Computed values

monoclinic HfO2 [P21/c], Sc on Hf's site next to interstitial Cu, net spin 0 μB at charge +2 and 1 μB at charge +1 | HISS (remark: such values missed their lab check) | relaxation energy in charge state +2, from the equilibrium geometry of charge state +1 1.14 eV | Huang–Rhys factor S for relaxation in charge state +2 from the geometry of charge state +1 22 | effective vibrational energy ħΩ of the charge +2 state along the +2/+1 configuration coordinate 46 meV | relaxation energy in charge state +1, from the equilibrium geometry of charge state +2 1.25 eV | Huang–Rhys factor S for relaxation in charge state +1 from the geometry of charge state +2 25 | effective vibrational energy ħΩ of the charge +1 state along the +2/+1 configuration coordinate 44 meV
alpha-Al2O3 [R-3c], Re on Al's site, net spin 1 μB at charge +3 and 2 μB at charge +2 | HSE06 (remark: such values missed their lab check) | relaxation energy in charge state +3, from the equilibrium geometry of charge state +2 1.11 eV | Huang–Rhys factor S for relaxation in charge state +3 from the geometry of charge state +2 14 | effective vibrational energy ħΩ of the charge +3 state along the +3/+2 configuration coordinate 71 meV | relaxation energy in charge state +2, from the equilibrium geometry of charge state +3 1.15 eV | Huang–Rhys factor S for relaxation in charge state +2 from the geometry of charge state +3 14 | effective vibrational energy ħΩ of the charge +2 state along the +3/+2 configuration coordinate 71 meV